crystal	space group	theory	result	experimental value
TlGa4P5	I-4	r²SCAN+rVV10	crystal density 4.98 g/cm^3; signed distance to the hull of all other phases (positive above) 53 meV atom⁻¹; E_coh 3.59 eV/atom	-
ordered BaHf₀.₅Zr₀.₅O₃	Fm-3m	r²SCAN+U	net spin moment 0.0 μB per atom	-
NiFeO(SO₄)	C2/c	r²SCAN+U	maximal altermagnetic spin-splitting energy 0.49 eV; average altermagnetic spin splitting 0.127 eV; altermagnetic (AM) stabilisation energy ΔE = min(E_non-AM) − min(EAM) 4.5 meV per magnetic atom	-
Ra₂CaI₆	P-62m	r²SCAN+rVV10	average volume per atom 40 Å3/atom	-
K₄CrSe₂Cl₃	R-3m	r²SCAN+rVV10	heat of formation -1.8 eV/atom	-
KTiCl3	P63/mmc	r²SCAN+rVV10	crystal density 2.61 g/cm^3; signed distance to the hull of all other phases (positive above) 4 meV atom⁻¹; E_coh 4.00 eV/atom	-
KHgCd	Ima2	r2SCAN	crystal density 6.26 g/cm^3; E_coh 0.99 eV/atom; total DOS at the Fermi energy 0.57 per eV per atom	-
CaICl	R-3m	r²SCAN+rVV10	heat of formation -2.3 eV/atom	-
Sm₂MnReO₆	P2₁/c	HSE06	crystal density 8.53 g/cm^3; signed distance to the hull of all other phases (positive above) 33 meV atom⁻¹	-
Cr₂AlB₂	Pmmn	PBE	average volume per atom 10 Å3/atom	-
CsTaWO₆	Imma	HSE06	calculated VBM–CBM gap 4.2 eV	CsTaWO6 (defect pyrochlore, Fd-3m): optical gap 3.8 eV (powder, undoped)
LuTiTaO₆	P2₁	PBE	crystal density 7.77 g/cm^3; signed distance to the hull of all other phases (positive above) 44 meV atom⁻¹; E_coh 7.15 eV/atom	-
W₃O₈	Cmmm	r2SCAN	average volume per atom 11 Å3/atom	-
AgCd	Immm	r2SCAN	heat of formation 0.0 eV/atom	AgCd (Pm-3m): formation enthalpy -10.9 kJ/mol (298 K)
Sr2FeO3Br	P4/nmm	r²SCAN+rVV10	transport spin polarization for the optimal current direction 0.0 %; maximal altermagnetic spin-splitting energy 0.00 eV; average altermagnetic spin splitting 0.000 eV	-
Cs₃Ca₃H₂Cl₇	P4/mmm	G₀W₀@r²SCAN	calculated minimum direct gap minus fundamental gap from G0W0, excluding exciton binding 0.00 eV	-